compound; space group; case; functional; result
Cs2SiSe3; C2/m; -; r2SCAN+rVV10; formation energy from the elements -1.19 eV per atom
ZnTi4N3; P63/mmc, no. 194; -; r2SCAN; "min. plasma freq. over all directions 2.73 eV; ħω_p (largest principal component) 3.33 eV; a-axis plasma frequency 3.33 eV; ω_p,b 3.33 eV; intraband plasma frequency for c-axis polarisation 2.73 eV; root-mean-square band velocity at E_F 2.81 10⁵ m/s"
TiFe14Si; Cmmm, no. 65; (001) surface plane; r2SCAN; surface energy 2.26 J/m^2
ordered In0.75Al0.25Sb; P-43m, no. 215; -; DD-RSH-CAM with spin-orbit coupling; theoretical band gap E_g 0.69 eV
Ca2ZrN2; P-3m1, no. 164; -; r2SCAN; r2SCAN resistivity of a square wire of width 8 nm at 300 K 21.7 μΩ cm
ZrSnO4; Cmmm, no. 65; -; r2SCAN; "LTC in the direction of easiest heat flow at 300 K from the phonon Boltzmann equation at the r2SCAN level 39.20 W m-1 K-1; lattice thermal conductivity enhancement on isotopic purification at 300 K (r2SCAN) 2.85 %"
Cd3BeS4; I-42m, no. 121; -; TASK; theoretical band gap E_g 3.21 eV
Ge3TeSe2; P3m1; -; r2SCAN+rVV10; atomic volume 24.2 A^3/atom
Ag3TeSe; R32, no. 155; -; Boltzmann equation in r2SCAN; mean relative phonon linewidth at 300 K (BTE, r2SCAN) 12.02 %
LiZnInF6; P321; (11-20) surface; r2SCAN; surface energy 0.62 J/m^2
Ta2Au; P42/mnm, no. 136; (101) surface plane; r2SCAN; surface energy 2.39 J/m^2
Sc3AlSi2; Immm, no. 71; -; r2SCAN; "⟨ε_2^inter⟩ (λ = 800–2500 nm) 23.0; volume-normalized absorption cross-section of a small spherical particle in water, averaged over λ = 700–1350 nm 5.6 μm² per μm³; volume-normalized absorption cross-section of a small spherical particle in water, averaged over λ = 400–700 nm 14.6 μm² per μm³"
Nb4W2Mo3; P-3m1, no. 164; (10-16) surface plane; r2SCAN; work function φ 3.90 eV
zinc-blende ZnTe; -; -; PBEsol, with the gap widened to HSE06's; "optical dielectric constant ε_∞ with the gap opened to match HSE06 7.5; static dielectric constant with the band gap corrected to the HSE06 value 10.2"
face-centered cubic metallic rhodium; -; -; r2SCAN; magnetic moment per atom 0.00 μB per atom
In7Te10; R32, no. 155; -; r2SCAN; "calculated density 5.34 g/cm³; energy above the convex hull of competing phases -4 meV per atom; E_coh 2.78 eV per atom"
tetragonal AIS; -; temperature: 600, bands: hse06, doping: 19; Boltzmann transport with scattering in proportion to the density of states (r2SCAN's bands fitted to HSE06's, with spin-orbit coupling); "Seebeck coefficient at 600 K and an electron concentration of 10¹⁹ cm⁻³ (scattering rate proportional to the DOS) -123 uV/K; Seebeck coefficient α at n_h = 10¹⁹ cm⁻³ and T = 600 K with relaxation time τ ∝ 1/DOS 322 uV/K"
YNbPt6; P4/mmm; -; r2SCAN; magnetic moment per atom 0.00 μB per atom
NaBi3O4Cl2; Amm2; (110) surface; r2SCAN+rVV10; surface energy 0.85 J/m^2
Chevrel-phase Mo3Se4; -; -; r2SCAN; "energy width of the hyperbolic regime 0.00 eV; chroma C* 4; lightness L* 68.5; color coordinate a* 3; colour coordinate b* 2; lowest plasma energy ħω_p over all polarisations 0.67 eV"
ordered Hf0.25Zr0.75N; P-3m1, no. 164; -; r2SCAN; theoretical band gap E_g 0.00 eV
BaCaSn; Pnma, no. 62; -; Boltzmann equation in r2SCAN+rVV10; "r2SCAN BTE coherent share of κ_lat at 300 K 4.23 %; anisotropy factor κ_lat(max)/κ_lat(min) at T = 300 K from the BTE with the r2SCAN meta-GGA 1.22; κ_lat along the lowest-conductivity axis (T = 300 K, BTE, r²SCAN) 1.63 W m-1 K-1; average frequency-normalised phonon broadening at 300 K from r2SCAN including dispersion interactions 1.3 %; isotropic average of the lattice thermal conductivity tensor at 300 K (Boltzmann transport, r2SCAN meta-GGA) 1.75 W m-1 K-1"
NbW2Mo8; C2/m, no. 12; (10-1) surface plane; r2SCAN; surface energy 3.24 J/m^2
ilmenite NaBiO3; R-3; -; r2SCANh; magnetic moment per atom 0.00 μB per atom